amorphous oxide of In and Zn in the atomic ratio 5:1, In atom (neighbours O at 2.07, 2.11, 2.11, 2.18, 2.40 and 2.44 Å; nearest metal In at 3.12 Å; 4.98 Å from the defect) at an O vacancy holding one H (charge 0; as H on metal; the missing O was bonded to 3 In and 1 Zn; nearest metals Zn at 2.1 Å, In at 2.1 Å, In at 2.2 Å, In at 2.4 Å and In at 3.4 Å) by HSE06 on r2SCAN geometries (remark: not checked against measurements; a learned potential made the glass; it may ionize in a larger cell; this method's Ga and In couplings were 30 to 70% too small in two measured radicals; the isotropic part lacks core polarization; this form is never the stable one in HSE06) -> isotropic hyperfine parameter a for In-115 63.4 MHz, smallest-magnitude eigenvalue of the In-115 hyperfine matrix 61.9 MHz, second-strongest principal hyperfine coupling to the indium-115 nucleus 62.0 MHz, largest-magnitude principal value of the ¹¹⁵In hyperfine tensor 66.4 MHz
In in place of one Ta atom 2.2 Å below the Ta(110) surface by rev-vdW-DF2 -> height of the indium atom over the uppermost atoms of the pristine surface -2.27 angstrom, off-center displacement of In 0.03 angstrom, distance from the indium atom to its nearest tantalum neighbor 2.91 angstrom, Bader charge on In -0.43 e, maximum atomic displacement d_max in the host 0.11 angstrom